Calculated properties

bare Mo(110), Mo(CO)6 adsorbed on a full inhibitor layer of 1-hexyne (bound by BuCCH → C6H9* + ½ H2; 5.9 per nm²), 1.54 nm² cell
functional: optB88-vdW//r2SCAN+rVV10
remark: not checked against measurements
molecular adsorption energy, E(surface + molecule) − E(surface) − E(molecule): -0.45 eV

TiBr2 adsorbed on Si/Ti-terminated C54-TiSi2(131) (axes a < b < c)
functional: r2SCAN+rVV10//rev-vdW-DF2
remark: the same calculation in rev-vdW-DF2 missed its lab check
E_form (ref. Ti(s), HBr(g), H₂(g)): -5.65 eV

interstitial H in amorphous In-Ga-Zn oxide (In:Ga:Zn = 2:1:1), mean over sites
functional: HSE06 (relaxed in HSE06) + transition-state theory with r2SCAN prefactors
remark: a learned potential made the glass; not checked against measurements; in r2SCAN it would probably ionise first at some sites
order of magnitude (log10) of the per-second rate of the lowest-barrier H hop among the metals at 100 °C, charge state -1: 2.4
order of magnitude (log10) of the per-second rate of the lowest-barrier H hop among the metals at 250 °C, charge state -1: 5.5
order of magnitude (log10) of the per-second rate of the lowest-barrier H hop among the metals at 400 °C, charge state -1: 7.2

single Ni vacancy on Si-terminated NiSi(011) (MnP type), most stable termination, unreconstructed
functional: RPBE
remark: not checked against measurements
effective formation energy (stoichiometric bulk reference, 300 °C): 0.72 eV

HfO₂:Mg (6.25 cat%) in the monoclinic P21/c phase with compensating V_O on 3.12% of sites, on a (001) polar-phase template at +2% epitaxial strain, in its own energetically favored orientation, one Hf₃₀Mg₂O₆₂ quasirandom configuration
functional: r2SCAN+rVV10
remark: not checked against measurements
direction-averaged clamped-strain static permittivity: 16.6
clamped out-of-plane static permittivity, with the long and twofold axes both in the film plane: 18.1
mean optical dielectric constant: 4.44
lowest principal static κ at fixed strain: 14.5
intermediate principal component of the static permittivity tensor (clamped): 17.1
greatest principal value of the static relative permittivity tensor at zero strain change: 18.1

surface reaction B2(ads) → 2 B(ads) on Si-terminated PtSi(011) (lattice constants b < a < c)
functional: rev-vdW-DF2
remark: not checked against measurements
ΔE_rxn (species adsorbed separately): 0.63 eV

fcc Ir(100) capped with a thin melt-quenched TiN layer, layer with 44 atoms nm⁻², mean of 2 structures, cell cross-section 118 Å²
functional: DFT-r2SCAN
remark: not checked against measurements; a learned potential made the layer; so thin a layer can crystallize, which makes the result depend on the cell
k∥-conserving fraction of electron reflection: 0.45
R_inter (fraction of electrons reflected into another band): 0.38

the aqueous equilibrium [Mn(OH)(H2O)5]²⁺ ⇌ [Mn(OH)2(H2O)4]⁺ + H⁺
functional: LC-ωPBE-D3(BJ)/SMD//B3LYP-D4 with no outer waters and a literature proton hydration energy
remark: the same calculation in ωB97M-V/SMD missed its lab check; the method's mean absolute error on like measurements is 4.1 log units
acid ionization constant (pK_a) at 25 °C: 0.7

gaseous Cr(acac)3⁻, quintet, anion of: tris(acetylacetonato)chromium
functional: r2SCAN-D4//ωB97X-D3(BJ)
remark: the triplet is spin-contaminated, so the true gap may differ much; a ground state's spin is unsure
electronic energy of the S = 1 state relative to the S = 2 state: -0.63 eV

nitrided SiO₂ on the (0001) and (000-1) faces of 4H-SiC, O atom (bonded to 1 H at 1.03 Å, 1 C at 1.57 Å and 1 Si at 1.79 Å; bonded to the added H; 0.7 Å into the amorphous SiO2 from the interface at the C face (000-1) of 4H-SiC) at interstitial H (charge +1; 0.8 Å into the amorphous SiO2 from the interface at the C face (000-1) of 4H-SiC) in a stack
functional: r2SCAN ΔSCF on HSE06 geometries
remark: atoms' shifts narrowly missed their lab check; one small model of the interface
XPS binding-energy shift of O 1s from the same atom's defect-free value: 2.77 eV

amorphous 2:1:3 indium-gallium-zinc oxide, In atom (neighbours O at 2.11, 2.19, 2.22, 2.23, 2.24 and 2.35 Å; nearest metal Ga at 3.00 Å; 6.24 Å from the defect) at an O vacancy holding one H (charge 0; as H on metal; the missing O was bonded to 3 In and 1 Zn; nearest metals In at 2.0 Å, In at 2.1 Å, Zn at 2.4 Å, Zn at 3.2 Å and Zn at 3.2 Å)
functional: DFT-r2SCAN
remark: a learned potential made the glass; it may ionize in a larger cell; this form is never the stable one in HSE06
integrated s spin density within the atom's PAW sphere: 0.002 electrons
atomic p spin population (PAW sphere): 0.000 electrons
spin-up minus spin-down d occupation in the atom's PAW sphere: 0.000 electrons

atomistic model 2 of SiO₂ on the (110) surface of silicon, Si atom (bonded to 4 O at 1.53 to 1.69 Å; 1.5 Å from the defect's centre; 3.0 Å into the amorphous SiO2 from the interface) at an O dangling bond (backed by one Si) (charge -1; 3.6 Å into the amorphous SiO2 from the interface) in a stack
functional: HSE06 ΔSCF
remark: atoms' shifts narrowly missed their lab check; one small model of the interface; the frozen core made Si's shifts 12% too large in test molecules
XPS binding-energy shift of Si 2p from the same atom's defect-free value: -2.48 eV

amorphous In-Zn oxide (In:Zn = 1:3), Zn atom (bonded to 4 O; to 5 O without the defect; 3.48 Å from the defect) at interstitial H (charge +1; as a hydroxyl; nearest metals Zn at 2.3 Å, In at 2.7 Å, Zn at 2.7 Å, Zn at 2.8 Å and In at 2.8 Å)
functional: LAK on r2SCAN geometries
remark: such values missed their lab check; a learned potential made the glass
⁶⁷Zn NMR quadrupolar coupling parameter C_Q: 40.7 MHz

4H-SiC [P63mc], interstitial Ta, 4H polytype, charge -1
functional: DFT-r2SCAN
remark: such values missed their lab check
mean initial-state C 1s binding energy shift of 3 atoms at 2.2 Å from the defect centre, relative to the pristine crystal: -0.36 eV
mean initial-state C 1s binding energy shift of 3 atoms at 2.4 Å from the defect centre, relative to the pristine crystal: 0.17 eV
mean initial-state C 1s binding energy shift of 3 atoms at 3.7 Å from the defect centre, relative to the pristine crystal: -0.44 eV
C 1s binding energy shift relative to defect-free bulk in the initial-state approximation (single atom 4.8 Å from the defect centre): -0.42 eV

Mg/Si co-substituted wurtzite Al₀.₆₇Sc₀.₃₃N with cation-site fractions of 8.33% Mg and 8.33% Si, zero pressure, one Al₂₄Sc₁₆Si₄Mg₄N₄₈ SQS, single-domain state
functional: DFT (LDA)
remark: the same calculation in r2SCAN+rVV10 missed its lab check
piezoelectric strain coefficient d33: 46.6 pm/V
piezoelectric strain coefficient d31: -16.1 pm/V
piezoelectric strain coefficient d15: -2.7 pm/V
effective piezoelectric coefficient d33,f of a clamped film along c: 19.17 pm/V

the reaction CH3CH2OH* → CH2CH2OH* + H* on Ru(0001) precovered with 1.3 PhEt per nm², 1.59 nm² cell, PhEt: ethylbenzene
functional: RPBE//rev-vdW-DF2
remark: any barrier to entering the layer is left out
ETS relative to the gas-phase reactant: 1.54 eV